Computed values

Crystal; Space group; System; Functional; Remark; Result
gas-phase reaction Hf(MeCp)Et3 → Hf(MeCp)Et2 + Et; -; -; a collision-limit estimate on ωB97M(2)//PBE0-D3(BJ); not checked against measurements; "log10 of an upper bound on the high-pressure rate constant in s⁻¹ at 200 °C -14.2; log10 of an upper bound on the high-pressure rate constant in s⁻¹ at 300 °C -8.2; log10 of an upper bound on the high-pressure rate constant in s⁻¹ at 400 °C -4.1"
layered hexagonal (held flat) Al0.75Sc0.25N with O on 12.5% of the anion sites and compensating vacancies on 4.17% of the cation sites; -; stress-free, one quasi-random Al34Sc12N42O6 cell; DFT (LDA); not checked against measurements; "unit-cell parameter a 3.384 Å; lattice parameter c 4.166 Å"
zinc-blende aluminum arsenide; F-43m; S replacing As (S_As), charge +1, no free-carrier scattering, 1e20 defects/cm³; PBEsol (partly with r²SCAN force constants) + T-matrix and Boltzmann transport; "the same calculation in r2SCAN missed its lab check on dopants that give free carriers; the defect's scattering is probably a little low"; "reduction in lattice thermal conductivity at 300 K 30 %; extra thermal resistivity at T = 300 K 6.2 m K/kW"
a-In–Ga–Zn–O with cation ratio In:Ga:Zn = 2:1:2; -; In atom (bonded to 5 O at 2.09 to 2.24 Å), defect-free, quenched sample 3; r²SCAN with semicore states; "such values missed their lab check, which had only other elements; a learned potential made the glass"; ¹¹⁵In quadrupolar coupling constant C_Q -178 MHz
clean (0001) surface of ruthenium; -; "reaction Hf(MeCp)2Me(OMe) → C14H19HfO* + H* (by C-H scission; Hf(MeCp)2Me(OMe) = methoxo(methyl)bis(methylcyclopentadienyl)hafnium) at a full inhibitor layer of acetic acid (bound by AcOH → C2H3O2* + ½ H2; 7.6 per nm²), less one molecule per cell,, 1.57 nm² cell"; optB88-vdW//r²SCAN+rVV10; "not checked against measurements; a product has no bond to the surface, and might desorb"; energy change of reaction from isolated reactants to adsorbed products 0.41 eV
substitutional Sn at the Al site 4.2 Å below the Al/Ni-terminated NiAl(110) surface; -; -; rev-vdW-DF2; this method missed its lab check on pure metals; substitutional defect formation energy with chemical potentials from solid α-Sn and solid Al 1.59 eV
wurtzite AlN with 8.33% La on the cation sublattice; -; stress-free, one quasi-random Al44La4N48 cell; hybrid DFT (HSE06); not checked against measurements; "unit-cell parameter a 3.181 Å; lattice parameter c 5.068 Å"
the gas-phase dissociative electron attachment e⁻ + GeH3(iBu) → GeH3⁻ + iBu; -; -; PBE0-D3(BJ)//ωB97X-D3(BJ); not checked against measurements; thermodynamic energy threshold E_thr at 0 K 1.52 eV
perovskite-structured LaAlO3; -; (001) film at +2% biaxial strain, space group Imma, pseudocubic axes a ≤ b; r²SCAN+rVV10; "this method missed its lab check; r2SCAN+rVV10 missed a lab check of how strain shifts anatase's soft mode"; "polar soft-mode frequency ω_SM along a 153 cm^-1; soft-mode frequency (E ∥ b) 153 cm^-1; frequency of the soft mode polarized along c 174 cm^-1; ratio of the soft-mode dielectric strength to the ionic permittivity along a 0.47; fractional soft-mode contribution to ε_ion along b 0.46; fraction of the c-axis ionic permittivity due to the soft mode 0.80"
a-In–Ga–Zn–O with cation ratio In:Ga:Zn = 1:1:4; -; Zn atom (bonded to 4 O at 1.95 to 1.99 Å) (the lower in coupling of 2 such), defect-free, quenched sample 1; HSE06 on r²SCAN geometries; "such values missed their lab check; a learned potential made the glass; the sign means little, as η is near 1"; zinc-67 quadrupolar coupling C_Q -5.1 MHz
tetragonal polymorph of HfO2 (P42/nmc) with 6.25% of its cation sites taken by Y and 6.25% by Ta; -; clamped to the polar phase's (001) plane at 0% biaxial strain, in its own lowest orientation, one quasi-random Hf28Y2Ta2O64 cell; DFT (LDA); "not checked against measurements; the tetragonal cell is distorted, and is tetragonal only on average"; "shortest lattice parameter of the pseudocubic cell 4.989 Å; intermediate pseudocubic lattice constant 5.024 Å; longest edge of the pseudocubic cell 5.189 Å"
bare cubic TaN(100), distorted; -; H2 adsorbed, 1.54 nm² cell; RPBE//r²SCAN+rVV10; "not checked against measurements; a structure isn't fully relaxed; its electronic state is in doubt; the ideal slab's distortion is peculiar to this cell"; non-dissociative adsorption energy (negative if bound) 0.14 eV
elementary step cyclo[C(CHCH)CHCHCHCH]* + O* -> cyclo[C(CHC)CHCHCHCH]* + OH* on the Rh(111) surface; -; -; harmonic transition-state theory on rev-vdW-DF2; this method missed its lab check on barriers; "log10 of the forward rate constant in s⁻¹ at 200 °C, per site at unit coverages 0.7; log10 of the forward rate constant in s⁻¹ at 300 °C, per site at unit coverages 3.0; log10 of the forward rate constant in s⁻¹ at 400 °C, per site at unit coverages 4.5; log10 of the reverse rate constant in s⁻¹ at 300 °C, per site at unit coverages 4.8"
C54 TiSi2(001) under a thin melt-quenched SiO2 layer deposited with about 4 extra O atoms per nm²; -; layer of 42 atoms per nm², mean of 2 samples, 157 Å² surface cell, with a the shortest axis and c the longest; r²SCAN + Boltzmann transport; "this method missed its lab check on pure metals; a learned potential made the layer; the bare face reconstructs in this cell"; "diffuse scattering fraction 1 - p (0 for specular scattering) 0.821; current-direction-averaged slope of film resistivity versus inverse thickness per surface, thick-film limit 13.49 μΩ cm nm; Δρ·d per surface, thick-film limit, I ∥ [100] 15.29 μΩ cm nm; Δρ·d per surface, thick-film limit, I ∥ [010] 11.68 μΩ cm nm"
ZB indium arsenide; -; P replacing As (P_As), neutral, 1e20 defects/cm³; PBEsol (partly with r²SCAN force constants) + T-matrix and Boltzmann transport; "the same calculation in r2SCAN missed its lab check; the host's gap nearly or wholly closes in this functional"; "average inverse phonon lifetime due to defects at 0.5 THz 0.013 ns⁻¹; average inverse phonon lifetime due to defects at 1 THz 0.41 ns⁻¹; average inverse phonon lifetime due to defects at 1.5 THz 12 ns⁻¹; average inverse phonon lifetime due to defects at 2 THz 18 ns⁻¹"
an isolated pair of neutral Mg and Rh atoms; -; lowest electronic state found, head-on collision, by centre-of-mass energy; scalar-relativistic Hartree-Fock; not checked against measurements; "r_min at 1000 eV 0.507 Å; r_min at 3000 eV 0.3377 Å"
e + NHCl → Cl + NH+ + 2e (dissociative ionization, gas phase); -; -; PBE0-D3(BJ)//ωB97X-D3(BJ); "not checked against measurements; a ground state's spin is unsure"; thermodynamic energy threshold E_thr at 0 K 16.45 eV
ruthenium–osmium neutral-atom pair in isolation; -; lowest electronic state found, the interaction energy over the bare nuclei's repulsion; scalar-relativistic r²SCAN; "not checked against measurements; lacks spin-orbit coupling, which matters here"; "screening function χ at an internuclear separation of 1.1 Å 0.00317; screening function χ at an internuclear separation of 1.2 Å 0.00204; screening function χ at an internuclear separation of 1.3 Å 0.00127; screening function χ at an internuclear separation of 1.4 Å 0.000747; screening function χ at an internuclear separation of 1.5 Å 0.000401; screening function χ at an internuclear separation of 1.6 Å 0.000176"
addition reaction MoO2I2 + N2H4 → MoO(NH2NH)(OH)I2 in the gas phase; -; -; ωB97M-V//ωB97X-D3(BJ); -; "Eckart tunneling coefficient of the highest-lying transition state at 100 °C 6.5; Eckart tunneling coefficient of the highest-lying transition state at 200 °C 2.9; Eckart tunneling coefficient of the highest-lying transition state at 300 °C 2; Eckart tunneling coefficient of the highest-lying transition state at 400 °C 1.6"
hydroxylated (-111) face of monoclinic-phase HfO2 with singly coordinated OH at 2.3 nm⁻² and bridging OH at 2.3 nm⁻²; -; "band of the skeletal bend at Hf bonded to seven O (mixed with the skeletal bend at Mo bonded to Cl and four O; 3 modes per cell) at the reacting site after the step O-H* + MoO2Cl2 → O-MoO2Cl* + HCl, 1.3 nm² cell"; DFT-PBEsol; "not checked against measurements; the product may have lower forms; less sure, as it couples to atoms that were held"; out-of-plane IR intensity per cell 29 km/mol
O vacancy occupied by two H in amorphous In-Ga-Zn oxide with In:Ga:Zn = 2:3:1; -; mean over sites; hybrid DFT (HSE06); "a learned potential made the glass; not checked against measurements; the RPA puts such levels lower in energy"; "(+2/0) charge transition level below the CBM -0.50 eV; trap depth below E_C of the (+2/0) level, after any downhill migration hop in each charge state -0.47 eV"
aqueous-phase [AgI2]−; -; linear, singlet; ωB97M-V/SMD//B3LYP-D4 with no outer waters; -; "HOMO energy -8.517 eV; LUMO energy level (E_LUMO, potentially a diffuse state) 0.721 eV; solvation free energy (continuum model) -175.2 kJ/mol; molecular dipole moment referenced to the center of mass 0.01 D"
HfF4(100) with a single HfF4 unit added; -; reaction Hf* + 4 F* + 2 Hhfac(g) → HfF2(hfac)2(g) + 2 HF(g) at the added Hf atom (originally bonded to 6 F), 1.52 nm² cell; r²SCAN+rVV10; this method missed its lab check on which materials etch; net reaction energy per atom removed 1.59 eV
vacancy-compensated Ba-doped Pca2₁ HfO2, Ba on 3.12% of cation sites and vacancies on 1.56% of O sites; -; clamped to the polar phase's (001) plane at +2% biaxial strain, in its own lowest orientation, one quasi-random Hf31BaO63 cell; DFT (r2SCAN); not checked against measurements; "shortest lattice parameter of the pseudocubic cell 4.987 Å; intermediate pseudocubic lattice constant 5.134 Å; longest edge of the pseudocubic cell 5.375 Å"